DFT results

Compound & Case & Method & Remark & Result \\
\hline
amorphous SiO2 with 4.1 OH per nm² & reaction [C2H3O2]* + Ru(dmbd)(CO)3 → [C2H3O2]Ru(dmbd)(CO)2* + CO (Ru(dmbd)(CO)3 = tricarbonyl(2,3-dimethylbutadiene)ruthenium) at a full inhibitor layer of acetic acid (bound by AcOH + OH* → C2H3O2* + H2O; 3.4 per nm²), 1.45 nm² cell, gas at 10 Pa & transition-state theory on r²SCAN+rVV10 & not checked against measurements; an unconfirmed saddle; one patch of a glass that a learned potential made; the slab has a lower form; with estimated vibrations & Ea(from adsorbed state, 250 °C) in the Arrhenius rate law 1.69 eV; log10 of the pre-exponential factor for the reaction from the adsorbed state in s⁻¹ at 250 °C 14.2; base-10 logarithm of the unimolecular rate constant from the adsorbed state in s⁻¹ at 250 °C -2.2; log10(k_rev/s⁻¹) at 250 °C 9.1; log10 of the reaction probability at 250 °C -14.2 \\
bare Ru(0001) slab & reaction HfCl4 → HfCl3* + Cl* at a full inhibitor layer of diethyl sulfide (bound by Et2S → C2H5S* + C2H5*; 2.5 per nm²), cell footprint 1.57 nm², gas pressure set to 10 Pa & transition-state theory on r²SCAN+rVV10 & not checked against measurements; the inhibitors move aside, over an unknown barrier; with estimated vibrations & Ea(from adsorbed state, 250 °C) in the Arrhenius rate law 0.91 eV; log10 of the pre-exponential factor for the reaction from the adsorbed state in s⁻¹ at 250 °C 13.1; base-10 logarithm of the unimolecular rate constant from the adsorbed state in s⁻¹ at 250 °C 4.4; log10(k_rev/s⁻¹) at 250 °C 12.1; log10 of the forward rate per site in s⁻¹ at 250 °C, ignoring the reverse reaction 3.9 \\